We ran PBE+D3(BJ) on In2Al2N3P (Cm) (remark: doubtful: it includes the strain energy of another functional's geometry) and found that its formation energy per atom is -0.5 eV/atom.
When a neutral O vacancy (next to 3 Ga) in InGaCdO4 (R3m) (28-atom cell) is calculated with HSE06@PBE, the calculated largest energy gap near the Fermi level is 0.961 eV and the calculated energy gap between occupied and unoccupied states is 0.487 eV.
We ran DFT-r2SCAN on NiSbS (P2_13, no. 198) and found that its density of states within about 0.4 eV of the Fermi energy is 0.429 states/eV per atom.
When substitutional Mo on the vanadium site in A15 V3Si (on 1 of 24 sublattice sites) is calculated with optB88-vdW, the density of states within about 0.4 eV of the Fermi energy is 1.239 states/eV per atom.
When Sc2YN3 (I4/mmm, no. 139) is calculated with DFT-PBEsol, the formation energy per atom is -2.0 eV/atom.
When a (11-20)-oriented NiAuSn2 surface (P-3m1, no. 164) (4.2 Å thick layer) is calculated with DFT-r2SCAN, the electron work function is 4.4 eV.
We ran DFT-PBEsol on K2PdBr3Cl (Amm2) and found that its crystal density is 3.427 g/cm^3, its mean nearest-neighbour distance is 2.619 Å, its cell parameter a is 4.243 Å, its unit cell dimension b is 10.01 Å, its c-axis lattice parameter is 10.49 Å and its mean shortest distance from Br to any other atom is 2.427 Å.
When IrPtSi2 (Pmn21) is calculated with rev-vdW-DF2, the density of states within about 0.4 eV of the Fermi energy is 0.151 states/eV per atom, the Hill shear modulus is 98.97 GPa and the Hill-averaged Young's modulus is 255.6 GPa.
We ran PBE+D3 on a nanosheet of Bi2Sb2SeTe2S3 and found that its E_vac − E_VBM is 5.4 eV.
We ran DFT (LDA) on the (111) surface of Te (Pm-3m) (3.6 Å film) and found that its γ_surf is 0.6 J/m2.
When a nanosheet of AlGa2N3 (Fmm2, no. 42) (number of layers: 3) is calculated with PBEsol0, the E_vac − E_VBM is 6.7 eV.
When a neutral Se-site vacancy (site 4 of 4) in Ta3NbSe8 (P-6m2, no. 187) (36-atom supercell, referenced to the pure elements) is calculated with DFT (LDA) (remark: doubtful: it includes the strain energy of another functional's geometry), the formation enthalpy is 2.8 eV.
We ran DFT-PBEsol on substitutional Ba on the K site (site 2 of 3) in K3SbO4 (P2/c, no. 13) (on 1 of 12 sublattice sites) and found that its cell parameter a is 6.579 Å, its unit cell dimension b is 7.406 Å, its c-axis lattice parameter is 5.794 Å, its mean distance between the dopant and its 6 nearest neighbours is 2.672 Å and its atomic volume change ΔΩ/Ω_0 is 3.344 %.
When CuZnCdScS4 (I-4, no. 82) is calculated with PET-OMat-S+D3(BJ) (machine-learned potential), the Hill shear modulus is 16.25 GPa, the Hill-averaged Young's modulus is 45.36 GPa, the maximum zone-centre vibrational frequency of the computational cell is 355.9 1/cm, the excess enthalpy over a mechanical mixture of I-42m CuZn2ScS4 and I-42m CuCd2ScS4 is 0.589 meV/atom, the Hill-averaged Poisson ratio is 0.396 and the longitudinal acoustic velocity (polycrystalline average) is 4.823 km s⁻¹.
Experiment gives ZrSi (Pnma) a formation enthalpy of -37 kcal/mol (FeB type, 298 K). When α-ZrSi (Pnma) is calculated with PET-OMAD-S (machine-learned potential), the formation energy per atom is -1.0 eV/atom.
We ran LAK on Hg2SSe (P3m1) (remark: doubtful: it includes the strain energy of another functional's geometry) and found that its formation energy per atom is 0.0 eV/atom.